Computed values

DFT (r2SCAN) gives tetragonal intermetallic Zr<sub>2</sub>Ag<sub>2</sub>Tl (I4/mmm) a hyperbolic bandwidth of 0.00 eV, a CIELAB chroma C*<sub>ab</sub> of 4, a L* of 76, a CIELAB a* of -4, a color coordinate b* of 0.00 and a minimum ħω_p over polarizations of 4.25 eV.
DFT (r2SCAN) predicts that orthorhombic intermetallic SrCaPd (Pnma) has a hyperbolic bandwidth of 0.00 eV, a CIELAB chroma C*<sub>ab</sub> of 18, a L* of 80, a CIELAB a* of -1, a color coordinate b* of 18 and a minimum ħω_p over polarizations of 2.65 eV.
r²SCAN+rVV10 gives Zr2NCl2 (P-3m1) a hyperbolic bandwidth of 1.21 eV, a CIELAB chroma C*<sub>ab</sub> of 9, a L* of 73, a CIELAB a* of -2, a color coordinate b* of 8 and a minimum ħω_p over polarizations of 0.43 eV.
DFT (r2SCAN) gives orthorhombic intermetallic CaMgPd (Pnma) a hyperbolic bandwidth of 0.00 eV, a CIELAB chroma C*<sub>ab</sub> of 11, a L* of 87, a CIELAB a* of -1, a color coordinate b* of 11 and a minimum ħω_p over polarizations of 4.19 eV.
DFT (r2SCAN) gives orthorhombic lithium platinum zinc germanide Li<sub>2</sub>Pt<sub>2</sub>ZnGe<sub>2</sub> (Pmm2) a hyperbolic bandwidth of 0.00 eV, a CIELAB chroma C*<sub>ab</sub> of 37, a L* of 87, a CIELAB a* of -2, a color coordinate b* of 37 and a minimum ħω_p over polarizations of 6.31 eV.
r²SCAN+rVV10 predicts that cubic mercury telluride HgTe (F-43m) has a hyperbolic bandwidth of 0.00 eV, a CIELAB chroma C*<sub>ab</sub> of 7, a L* of 68, a CIELAB a* of 1, a color coordinate b* of 7 and a solar absorptance of a flat surface of 64 %.
r²SCAN+rVV10 gives tetragonal sodium zinc antimonide NaZnSb (P4/nmm) a hyperbolic bandwidth of 0.05 eV, a CIELAB chroma C*<sub>ab</sub> of 6, a L* of 72, a CIELAB a* of -1, a color coordinate b* of -6 and a solar absorptance of a flat surface of 62 %.
r²SCAN+rVV10 gives monoclinic ordered Zr<sub>0.5</sub>Ti<sub>1.5</sub>CF<sub>2</sub> (Pm) a hyperbolic bandwidth of 1.69 eV, a CIELAB chroma C*<sub>ab</sub> of 15, a L* of 68, a CIELAB a* of 4, a color coordinate b* of 14 and a minimum ħω_p over polarizations of 0.27 eV.
DFT (r2SCAN) predicts that Chevrel LiMo<sub>6</sub>S<sub>8</sub> has a hyperbolic bandwidth of 0.00 eV, a CIELAB chroma C*<sub>ab</sub> of 4, a L* of 69, a CIELAB a* of 2, a color coordinate b* of -3 and a minimum ħω_p over polarizations of 1.70 eV.
r²SCAN+rVV10 predicts that hexagonal intermetallic BaPt (P6<sub>3</sub>/mmc) has a hyperbolic bandwidth of 0.24 eV, a CIELAB chroma C*<sub>ab</sub> of 6, a L* of 63, a CIELAB a* of 3, a color coordinate b* of -5 and a minimum ħω_p over polarizations of 2.29 eV.
DFT (r2SCAN) predicts that michenerite (BiPdTe) has a hyperbolic bandwidth of 0.00 eV, a CIELAB chroma C*<sub>ab</sub> of 6, a L* of 79, a CIELAB a* of 0.00, a color coordinate b* of -6 and a minimum ħω_p over polarizations of 3.44 eV.
DFT (r2SCAN) gives B20 ReSi a hyperbolic bandwidth of 0.00 eV, a CIELAB chroma C*<sub>ab</sub> of 2, a L* of 73, a CIELAB a* of -2, a color coordinate b* of -1 and a solar absorptance of a flat surface of 50 %.
r²SCAN+rVV10 predicts that cubic intermetallic BaHg<sub>2</sub>Bi (Fm-3m) has a hyperbolic bandwidth of 0.00 eV, a CIELAB chroma C*<sub>ab</sub> of 5, a L* of 80, a CIELAB a* of 1, a color coordinate b* of -5 and a minimum ħω_p over polarizations of 4.84 eV.
DFT (r2SCAN) gives tetragonal intermetallic PtInAl (P4/mmm) a hyperbolic bandwidth of 0.00 eV, a CIELAB chroma C*<sub>ab</sub> of 33, a L* of 88, a CIELAB a* of -1, a color coordinate b* of 33 and a minimum ħω_p over polarizations of 6.43 eV.
DFT (r2SCAN) predicts that BaAcGaSi3 (P3m1) has a hyperbolic bandwidth of 0.00 eV, a CIELAB chroma C*<sub>ab</sub> of 10, a L* of 72, a CIELAB a* of 6, a color coordinate b* of 8 and a minimum ħω_p over polarizations of 2.73 eV.
r²SCAN+rVV10 gives Sr3Pd3GeP2 (P-6m2) a hyperbolic bandwidth of 0.52 eV, a CIELAB chroma C*<sub>ab</sub> of 6, a L* of 76, a CIELAB a* of 0.00, a color coordinate b* of 6 and a minimum ħω_p over polarizations of 0.58 eV.
DFT (r2SCAN) predicts that tetragonal intermetallic Ni<sub>2</sub>Be<sub>2</sub>Al (I4/mmm) has a hyperbolic bandwidth of 0.00 eV, a CIELAB chroma C*<sub>ab</sub> of 5, a L* of 75, a CIELAB a* of 3, a color coordinate b* of 4 and a minimum ħω_p over polarizations of 2.36 eV.
DFT (r2SCAN) predicts that tetragonal intermetallic Pd<sub>4</sub>ZnAl<sub>3</sub> (P4/mmm) has a hyperbolic bandwidth of 0.00 eV, a CIELAB chroma C*<sub>ab</sub> of 43, a L* of 83, a CIELAB a* of 5, a color coordinate b* of 43 and a minimum ħω_p over polarizations of 7.36 eV.
DFT (r2SCAN) gives RaBaCu4As4 (P4/mmm) a hyperbolic bandwidth of 0.26 eV, a CIELAB chroma C*<sub>ab</sub> of 9, a L* of 66, a CIELAB a* of -1, a color coordinate b* of 9 and a minimum ħω_p over polarizations of 2.47 eV.
DFT (r2SCAN) gives cubic intermetallic ZrCu<sub>2</sub>Zn (Fm-3m) a hyperbolic bandwidth of 0.00 eV, a CIELAB chroma C*<sub>ab</sub> of 10, a L* of 69, a CIELAB a* of 10, a color coordinate b* of -2 and a minimum ħω_p over polarizations of 4.47 eV.
DFT (r2SCAN) gives tetragonal ordered Hf<sub>0.5</sub>Ti<sub>0.5</sub>N (I4<sub>1</sub>/amd) a hyperbolic bandwidth of 0.00 eV, a CIELAB chroma C*<sub>ab</sub> of 37, a L* of 87, a CIELAB a* of 2, a color coordinate b* of 37 and a minimum ħω_p over polarizations of 6.19 eV.
r²SCAN+rVV10 predicts that rhombohedral barium zinc iodide Ba<sub>2</sub>Zn<sub>2</sub>I (R-3m) has a hyperbolic bandwidth of 0.00 eV, a CIELAB chroma C*<sub>ab</sub> of 28, a L* of 71, a CIELAB a* of -4, a color coordinate b* of 27 and a minimum ħω_p over polarizations of 1.51 eV.
r²SCAN+rVV10 predicts that tetragonal intermetallic BaHgIn<sub>3</sub> (I4mm) has a hyperbolic bandwidth of 0.00 eV, a CIELAB chroma C*<sub>ab</sub> of 4, a L* of 80, a CIELAB a* of 1, a color coordinate b* of -4 and a minimum ħω_p over polarizations of 3.92 eV.
DFT (r2SCAN) gives tetragonal intermetallic SrHg<sub>2</sub>Tl (P4/mmm) a hyperbolic bandwidth of 0.00 eV, a CIELAB chroma C*<sub>ab</sub> of 12, a L* of 91, a CIELAB a* of -4, a color coordinate b* of 11 and a minimum ħω_p over polarizations of 6.16 eV.
DFT (r2SCAN) predicts that hexagonal intermetallic Hf<sub>2</sub>Tc<sub>3</sub>Ir (P6<sub>3</sub>/mmc) has a hyperbolic bandwidth of 0.00 eV, a CIELAB chroma C*<sub>ab</sub> of 3, a L* of 83, a CIELAB a* of 0.00, a color coordinate b* of 3 and a minimum ħω_p over polarizations of 3.69 eV.
DFT (r2SCAN) gives Ca2ZnSn3 (P63/mmc) a hyperbolic bandwidth of 0.00 eV, a CIELAB chroma C*<sub>ab</sub> of 1, a L* of 81, a CIELAB a* of 0.00, a color coordinate b* of 0.00 and a solar absorptance of a flat surface of 48 %.
DFT (r2SCAN) gives SrGaAl (P63/mmc) a hyperbolic bandwidth of 0.00 eV, a CIELAB chroma C*<sub>ab</sub> of 18, a L* of 67, a CIELAB a* of 18, a color coordinate b* of -3 and a minimum ħω_p over polarizations of 2.43 eV.
DFT (r2SCAN) predicts that trigonal titanium tantalum sulfide TiTa<sub>2</sub>S<sub>6</sub> (P-31m) has a hyperbolic bandwidth of 0.50 eV, a CIELAB chroma C*<sub>ab</sub> of 19, a L* of 69, a CIELAB a* of -4, a color coordinate b* of 19 and a minimum ħω_p over polarizations of 1.13 eV.
DFT (r2SCAN) predicts that orthorhombic intermetallic YCuAl<sub>2</sub> (Cmcm) has a hyperbolic bandwidth of 0.00 eV, a CIELAB chroma C*<sub>ab</sub> of 2, a L* of 80, a CIELAB a* of -1, a color coordinate b* of 0.00 and a minimum ħω_p over polarizations of 2.50 eV.
DFT (r2SCAN) predicts that tetragonal intermetallic CaTl<sub>2</sub>Pb (P4/mmm) has a hyperbolic bandwidth of 0.00 eV, a CIELAB chroma C*<sub>ab</sub> of 2, a L* of 92, a CIELAB a* of -1, a color coordinate b* of 2 and a minimum ħω_p over polarizations of 7.25 eV.
DFT (r2SCAN) predicts that tetragonal strontium rhenium phosphide SrRe<sub>2</sub>P<sub>2</sub> (I4/mmm) has a hyperbolic bandwidth of 0.37 eV, a CIELAB chroma C*<sub>ab</sub> of 23, a L* of 77, a CIELAB a* of 0.00, a color coordinate b* of 23 and a minimum ħω_p over polarizations of 2.24 eV.
DFT (r2SCAN) gives tetragonal sodium palladium arsenide Na<sub>7</sub>Pd<sub>4</sub>As (P4/mmm) a hyperbolic bandwidth of 0.00 eV, a CIELAB chroma C*<sub>ab</sub> of 7, a L* of 83, a CIELAB a* of 3, a color coordinate b* of 6 and a minimum ħω_p over polarizations of 3.73 eV.